Calculated properties

Compound	Space group	System	Theory	Remark	ΔEf [eV]
tetragonal Al3GaIn2Sb6	P-4m2	neutral Vac_{Sb} defect (site 3 of 3), 24-atom supercell, referenced to the pure elements	HSE06 hybrid DFT	doubtful: it includes the strain energy of another functional's geometry	3.30
Li2CdGeS4	Pmn21	neutral Cd vacancy, 32-atom cell, from the pure elements	HSE06 hybrid DFT	-	4.91
monoclinic Al5Mg7Ba	Cm	neutral Vac_{Al} defect (next to 3 Al and 7 Mg), 26-atom supercell, referenced to the pure elements	r2SCAN meta-GGA	-	0.80
tetragonal Sn4InPd3Sr2	P-4m2	neutral In_{i} defect, 30-atom supercell, referenced to the pure elements	PET-OMAD-S (machine-learned potential)	-	0.77
hexagonal LaH3O3	-	neutral Li_{i} defect, 28-atom supercell, referenced to the pure elements	GGA-PBEsol	doubtful: the cell isn't fully relaxed	0.53
trigonal V8Nb3Zr	P3m1	neutral Va_{Nb} defect (next to 3 Nb, 12 V and 1 Zr), 36-atom supercell, referenced to the pure elements	r²SCAN+D3(BJ)	-	5.90
cubic NiCaRb2F6	Fm-3m	neutral Ca_{Rb} defect, 30-atom supercell, referenced to the pure elements	BEEF-vdW	doubtful: it includes the strain energy of another functional's geometry	-1.10
Ga5Al2N5P2	P1	neutral Ga-on-Al antisite (3-fold site), 28-atom cell, from the pure elements	HSE06 hybrid DFT	doubtful: it includes the strain energy of another functional's geometry	1.45
triclinic IrLi3O4	P-1	neutral Vac_{O} defect (next to 1 Ir and 5 Li), 32-atom supercell, referenced to the pure elements	SevenNet-0 (machine-learned potential)	-	2.15
tetragonal Ga5Co4Rh	P4/mmm	neutral Vac_{Rh} defect, 40-atom supercell, referenced to the pure elements	r²SCAN+rVV10	doubtful: it includes the strain energy of another functional's geometry	1.47
hexagonal GaFe3Si2	P6/mmm	neutral C_{i} defect, 36-atom supercell, referenced to the pure elements	HSE06 hybrid DFT	doubtful: it includes the strain energy of another functional's geometry	2.81
O2I	P21/c	neutral O vacancy (site 1 of 4), 24-atom cell, O-rich	rev-vdW-DF2	doubtful: it includes the strain energy of another functional's geometry	1.54